formula, case, method, remark, result
the reaction Zn(C2H5)(acac)* → Zn(C2H5)* + acac* on Co(0001), acac: acetylacetonate, RPBE//rev-vdW-DF2, this method puts whole depositions too far uphill; a bond is so stretched that an adsorbate may be little more than its pieces, ΔE_r (each adsorbed species calculated separately) -0.65 eV
N₂O* → NO* + N* on Rh(111) precovered with 3.0 PF₃/nm², cell cross-section 1.01 nm^2, rev-vdW-DF2, not checked against measurements, ΔE_r (each adsorbed species calculated separately) -1.90 eV
reaction cyclo[C(CH)CHCHCHCH]* → CHCHCHCHCCH* on Hf/N-terminated HfN(100), -, optB88-vdW//rev-vdW-DF2, not checked against measurements, ΔE_r (each adsorbed species calculated separately) 0.68 eV
SiI₃CH₃* → SiI₂CH₃* + I* on Si-terminated HfSi(210) (b < c < a), -, optB88-vdW//rev-vdW-DF2, not checked against measurements; an adsorbate has partly split, ΔE_r (each adsorbed species calculated separately) -0.98 eV
Al(C2H5)2(Cp)(ads) → Al(C₂H₅)₂(ads) + Cp(ads) on RuAl(110) with Al/Ru termination, -, RPBE//rev-vdW-DF2, "this method puts whole depositions too far uphill; an adsorbate's ring lies on the surface, and has nearly left its metal", ΔE_r (each adsorbed species calculated separately) -0.64 eV
α-cristobalite SiO2(101) with 4.9 single silanols per nm², "reaction O-SiH(NMe2)2* + OH → O-SiH(NMe2)(OH)* + NMe2 (ligand's substitution by a radical; following O-H* + SiH(NMe2)3 → O-SiH(NMe2)2* + HNMe2; the grafted Si is bonded to one O of the surface), 1.63 nm² cell", RPBE//r2SCAN+rVV10, not checked against measurements, "E(separated products) − E(separated reactants) -1.85 eV; energy of reaction ΔE_r at the most favourable site studied (reactants and products both separated) -1.90 eV; net energy change for adsorption plus surface reaction, starting from separated reactants and excluding product desorption -2.02 eV; desorption energy E_des of the gaseous product 0.17 eV"
otherwise hydrogen-terminated Si(110) surface, "reaction PH2* + H* → PH* + H2(g) (elimination from an adsorbed fragment; the group's H leaves with the other site's H) at two bonded surface atoms (Ge-PH2 and Ge-H), slab area 1.25 nm² per cell", r2SCAN+rVV10, not checked against measurements, "ΔE_rxn,sep at the best site found 1.53 eV"
SiHCl₂–Cl bond-breaking step SiHCl₃* → SiHCl₂* + Cl* on Si-terminated NbSi₂(101̄2) with 3.9 N(CH₃)₂ nm⁻² preadsorbed, cell cross-section 1.53 nm^2, rev-vdW-DF2, "not checked against measurements; the surface itself rearranges; the layer rearranges into a higher form than its reference, and a lower one may exist", ΔE_r (each adsorbed species calculated separately) -0.25 eV
"a-Si:H (10% H, H₁₂Si₁₀₈ cell)", "reaction Si-Si + HBr → Si-Br + H-Si of one molecule with one Si-Si bond, lowest-lying among such bonds considered", r2SCAN+rVV10, this method missed its lab check on reaction energies; a learned potential made the glass; some cells of the glass have a lower form, "ΔE_rxn (vs. free molecule + empty glass, negative = favourable) -1.60 eV"
a-Si₃N₄ with coverages of 4.3 nm⁻² for F and 4.3 nm⁻² for NH, "etch step (*N)SiF3 + CF4(g) → *N(CF3) + SiF4(g) (CF4 breaking the last Si-N back bond; once the site has reacted with 2 HF), reaction site: Si, initial bonds to F: 1.57, 1.58 and 1.58 Å, to N: 1.67 Å, bond broken: 1.67 Å, cell area: 1.16 nm²", HSE06-D3(BJ)//r2SCAN+rVV10, "not checked against measurements; its edge-sharing tetrahedra may be unusually reactive; one patch of a glass that a learned potential made; one site of one small amorphous model; the surface is metastable, as it has a lower form", E(separated products) − E(separated reactants) -0.40 eV; energy of reaction from infinitely separated reactants to surface-bound products prior to desorption -0.71 eV; desorption energy of the gas-phase product 0.31 eV
otherwise clean 2×1-reconstructed Si(001) under an in-plane strain of +3.0%, "reaction SiH3* → SiH2* + H* (decomposition of an adsorbed fragment; the group's H moves to a surface Si atom that is two bonds from its site) at the two atoms of one dimer (Si-SiH3 and Si-H), periodic surface cell, 2.51 nm²", HSE06-D3(BJ)//r2SCAN+rVV10, not checked against measurements; a bare dimer is flat rather than buckled in some state; on this stretched face a flat dimer may be lower, reaction energy into the product at the optimal site identified -0.70 eV
"O loss from cyclo[C(CH₂O)CHCHCHCH]* to the surface, giving cyclo[C(CH₂)CHCHCHCH]* + O*, on Ir(100)", -, rev-vdW-DF2, not checked against measurements, ΔE_r (each adsorbed species calculated separately) -0.23 eV
borophosphosilicate glass with a 3:2:14 molar ratio of boron to phosphorus to silicon (model composition Si₂₈B₆P₄O₇₅), "reaction P-O + CH3OH → P-OCH3 + H-O of one molecule with one P-O bond, lowest-lying among such bonds considered", rev-vdW-DF2 on r2SCAN+rVV10 geometries, the same calculation in r2SCAN+rVV10 missed its lab check on reaction energies; the glass is a bond-switching model, "ΔE_rxn (vs. free molecule + empty glass, negative = favourable) -0.67 eV"
surface reaction C₂H₂* → CHC* + H* on aluminum-terminated D023-ZrAl₃(110), -, rev-vdW-DF2, not checked against measurements, ΔE_r (each adsorbed species calculated separately) 0.80 eV
"Ge(100)-(2×1), with one I on each dimer atom", "etch step (*Ge)2(*GeI)GeI + Br(g) → (*Ge)2GeIBr + *GeI• (Br• breaking the Ge-Ge dimer bond), 1.28 nm² cell", r2SCAN+rVV10, not checked against measurements; other bonds change too; without the halogen atom's spin-orbit coupling, "reaction energy from the separated reactants to the product, at the best site found -0.89 eV"
elementary step CH₂CC* + * → CHCC* + H* on NiAl(100) with Al termination, -, r2SCAN+rVV10//rev-vdW-DF2, not checked against measurements, ΔE_r (each adsorbed species calculated separately) -0.11 eV
surface reaction W(C₂H₅)F_ads → WF_ads + C₂H₅_ads over W(110), -, RPBE//rev-vdW-DF2, this method puts whole depositions too far uphill, ΔE_r (each adsorbed species calculated separately) 0.03 eV
reaction Ti(CH3)(Cp)* → Ti(Cp)* + CH3* on Si/Ti-terminated C54-TiSi2(131) (axes a < b < c), -, rev-vdW-DF2, this method puts whole depositions too far uphill, ΔE_r (each adsorbed species calculated separately) 0.67 eV
ZnF2(110), "ligand transfer F* + BBr3 → Br* + BFBr2, which hands Br to a top Zn atom (originally bonded to 5 F), 1.65 nm² cell", ωB97M-V//r2SCAN+rVV10, not checked against measurements; the product has a lower form, "E_rxn, isolated reactants to isolated products -0.68 eV; desorption energy (E_des) of the gas-phase product 0.64 eV"
dissociation of adsorbed HCOOH into adsorbed CHOH and O on Ru(101̄5) at an EtCp precoverage of 1.8 nm⁻², cell cross-section 1.69 nm^2, rev-vdW-DF2, not checked against measurements; an adsorbed state may be short-lived, ΔE_r (each adsorbed species calculated separately) -0.84 eV
InGaZnO₄ with an amorphous structure, "reaction Zn-O + CH3OH → Zn-OCH3 + H-O of one molecule with one Zn-O bond, one typical site, d(Zn–O) = 2.01 Å, ∠Zn–O–X = 107°, 118° and 127° to this bond, attacked Zn coordination 4 O, leaving O coordination 2 Zn + 2 In", PBE0-D3(BJ) on r2SCAN+rVV10 geometries, the same calculation in r2SCAN+rVV10 missed its lab check on reaction energies; a learned potential made the glass; other bonds change too; the search is unsure in glasses with a metal; the molecule falls apart with no barrier; includes a lasting rearrangement of the glass, "ΔE_rxn (vs. free molecule + empty glass, negative = favourable) 1.84 eV"
the reaction AlCl2* + CuCl* → AlCl3* + Cu* on Al/Cu-terminated θ-CuAl2(101), -, RPBE//rev-vdW-DF2, this method puts whole depositions too far uphill, ΔE_r (each adsorbed species calculated separately) -0.21 eV
Re(0001) with 8.6 F per nm² on its terrace, "etch step *ReF4 + *F → ReF5(g) (the Re is an adatom, and takes F from the terrace), 1.05 nm² cell", rev-vdW-DF2//r2SCAN+rVV10, not checked against measurements; the reference surface relaxed to a lower form; the surface rearranged as it relaxed, reaction energy excluding product desorption 0.08 eV
the reaction SiH2I* → SiHI* + H* on Co/Si-terminated CoSi2(110), -, rev-vdW-DF2, not checked against measurements, ΔE_r (each adsorbed species calculated separately) 0.00 eV